Calculated properties

Formula & Space group & System & Functional & Remark & Result \\
\hline
rhombohedral Mg3CdZn3O7 & R3m, no. 160 & neutral Mg antisite on the Zn site (site 1 of 3), periodic cell with 42 atoms & DFT-r2SCAN & - & theoretical widest band gap in the vicinity of the Fermi level 1.085 eV; theoretical E_gap (HOMO-LUMO) 1.085 eV \\
monoclinic IrN2 & P21/c, no. 14 & substitutional Nb on the Ir site, x_Nb = 6.25% & DD-RSH-CAM & - & theoretical widest band gap in the vicinity of the Fermi level 0.823 eV; theoretical E_gap (HOMO-LUMO) 0.823 eV \\
MgY3Sc3Se8 & R-3m & neutral Sc-on-Se antisite (5-fold site), 30-atom cell & HSEsol & - & density of states within about 0.4 eV of the Fermi energy 0.362 states/eV per atom \\
tetragonal Co4Zn & I4/m, no. 87 & (101) facet, d_slab = 8.9 Å & DFT-PBEsol & - & magnetization M 1.25 μB/atom \\
NbS2F2 & P-1 & - & r2SCAN+D3(BJ)-ATM+SOC & doubtful & mh* (harmonic average over directions) 3.739 mₑ \\
triclinic ScPtO4 & P-1, no. 2 & - & DFT-r2SCAN & - & density of states within about 0.4 eV of the Fermi energy 0.515 states/eV per atom \\
rhombohedral Cd3ZnSe3Te & R3m, no. 160 & substitutional Cl on the Te site, 1/4 substitution & DFT-r2SCAN & - & energy of substitution 0.16 eV \\
Ru3NiAl4 & Pmmm & Ag substituting for Ni, 1 in 4 & MGGAC & - & density of states within about 0.4 eV of the Fermi energy 0.376 states/eV per atom \\
orthorhombic Ca2LaIr & Pnma, no. 62 & (100) facet, d_slab = 7.5 Å & HSEsol & doubtful: it includes the strain energy of another functional's geometry & surface energy σ 0.70 J m-2 \\
tetragonal Sc5SiTe4 & I4/m, no. 87 & (100) facet, d_slab = 18.2 Å & DFT-r2SCAN & - & surface energy σ 0.83 J m-2 \\
rocksalt ScAs & - & (001) facet, d_slab = 13.5 Å & DFT-PBEsol & - & density of states within about 0.2 eV of the Fermi energy 0.136 states/eV per atom \\
tetragonal BaPt2Ga2 & P4/nmm, no. 129 & (100) facet, d_slab = 8.9 Å & DFT-HSE06 & doubtful: it includes the strain energy of another functional's geometry & surface energy σ 0.74 J m-2 \\